compound; symmetry; case; theory; remark; result
the reaction SiFI* → SiI* + F* on Si-terminated TaSi2(10-12); -; -; optB88-vdW//rev-vdW-DF2; not checked against measurements; reaction energy relative to isolated adsorbed species, without coadsorbate interactions -0.35 eV
interstitial H near the interface of Si4O5N2 on Si(001); -; 0.9 Å into the Si from interface 1, bonded to 1 N at charge +1, bonded to 1 Si at charge -1; TASK; "one site in one model; its depth differs with its charge; the same calculation in HSE06 missed its lab check"; trap energy ET − EV for the +1/-1 transition, referenced to the Si valence band 0.68 eV
gas-phase dissociation CoCp(C2H4) → Co(C2H4) + Cp; -; -; PBE0-D3(BJ)//ωB97X-D3(BJ); "not checked against measurements; a ground state's spin is unsure"; bond dissociation energy (BDE) at 0 K 3.94 eV
non-crystalline Ga-Zn oxide of metal composition Ga:Zn = 2:1; -; "Ga atom (bonded to 4 O; 3.94 Å from the defect) at interstitial H (charge -1; as a hydroxyl; nearest metals Ga at 2.5 Å, Ga at 2.5 Å, Zn at 2.6 Å, Zn at 2.7 Å and Ga at 3.1 Å)"; LAK on r2SCAN geometries; "such values missed their lab check; a learned potential made the glass; metals trap two of the electrons, and in HSE06 such forms are almost never as stable as charge +1; includes a lasting rearrangement of the glass; the sign means little, as η is near 1"; ⁷¹Ga quadrupole coupling C_Q (eQV_zz/h) 20.7 MHz
bare tungsten(110); -; "reaction HfCp2Me2 → Hf(C5H5)2Me* + Me* (HfCp2Me2 = bis(cyclopentadienyl)dimethylhafnium) at a full inhibitor layer of ethanol (bound by EtOH → C2H5O* + ½ H2; 6.7 per nm²), less one molecule per cell,, 1.48 nm² surface unit cell, gas-phase pressure of 10 Pa"; transition-state theory on optB88-vdW//r2SCAN+rVV10; "not checked against measurements; an unconfirmed saddle; the reference layer relaxed to a lower form; with estimated vibrations"; "Arrhenius Ea of the reaction from the adsorbed state at 250 °C 2.19 eV; log10(k/s⁻¹) from the adsorbed state at 250 °C -11.1; lg(rf / s⁻¹) per site, reverse reaction excluded, T = 250 °C -18.2"
gas-phase dissociative ionization e⁻ + NMe2Pr → (CH3)2NCH2CH2 + CH3⁺ + 2 e⁻; -; parent molecule: N,N-dimethylpropylamine; B2GP-PLYP-D3(BJ)//ωB97X-D3(BJ); this method's mean absolute error is over its lab check's limit; reaction threshold energy from thermochemistry at 0 K 13.44 eV
lanthanum-doped tetragonal HfO2 (space group P42/nmc) with La on 12.5% of its cation sites and compensating vacancies on 3.12% of its O sites; -; film constrained in plane to the (111) net of the polar phase, biaxially strained by +2%, own lowest-energy orientation, alloy modeled by one Hf28La4O62 SQS; r2SCAN+rVV10; the tetragonal cell is distorted, and is tetragonal only on average; "crystallographic density 9.757 g/cm³; effective polar phonon wavenumber 261 1/cm"
Cu2O(100) with 5.6 bridging OH per nm² (a model of copper's native oxide); -; "reaction C4H9S* + H2O → BuSH + OH* at a full inhibitor layer of butanethiol (bound by BuSH + OH* → C4H9S* + H2O; 5.6 per nm²), 1.43 nm² cell"; r2SCAN+rVV10; this method missed its lab check on layers' densities and losses; "activation barrier from the adsorbed state 1.91 eV; apparent activation energy relative to the separated reactants 1.75 eV; reaction energy from the separated reactants to the separated products 1.35 eV"
beta-Ga2O3; C2/m; interstitial N, charge +2, spin 1/2, about C1 symmetry, nucleus: O with 1 N at 1.35 Å and 2 Ga at 2.00 to 2.21 Å, 1.35 Å from the atom with the most spin; HSE; -; "¹⁷O A-tensor eigenvalue of smallest magnitude 3.67 MHz; intermediate-magnitude principal value of the ¹⁷O hyperfine tensor 7.33 MHz; largest-magnitude principal value of the ¹⁷O hyperfine tensor -73.1 MHz; core correction A1c to the ¹⁷O Fermi-contact hyperfine coupling 19.6 MHz"
wurtzite zinc oxide; P6_3mc, hexagonal; substitutional copper on the zinc site next to a missing zinc atom (CuZn–VZn), charge -2, spin 1/2, about Cs symmetry, nucleus: Zn with 4 O at 1.95 to 1.98 Å, 3.23 Å from the atom with the most spin, mean of 2 alike; HSE; -; "⁶⁷Zn quadrupolar coupling constant CQ 4.20 MHz; electric field gradient asymmetry parameter 0.78; Voronoi spin population of the atom -0.001 electrons"
hafnium oxide (HfO2); Pca2_1, orthorhombic; substitutional magnesium on the hafnium site next to substitutional nitrogen on the oxygen site (MgHf–NO), lowest-energy configuration for each charge state; r²SCAN; not checked against measurements; "minimum eigenvalue of the elastic dipole tensor P(q = +3), electron chemical potential at the VBM (positive for a defect that expands the host) 3.4 eV; median eigenvalue of Pij for q = +3 and EF = Ev (positive = lattice expansion) 7.0 eV; largest principal value of the elastic dipole tensor in charge state +3 with the Fermi level at the VBM (positive for lattice expansion) 18.0 eV"
the gas-phase addition VOCl3 + BH3 → VH(BH2O)Cl3; -; -; ωB97M-V on a saddle from the learned potential OrbMol-v2; "not checked against measurements; DFT didn't confirm this saddle"; saddle-point electronic energy relative to the reactant asymptote on the singlet PES (step 1 of 2) -14.5 kJ mol⁻¹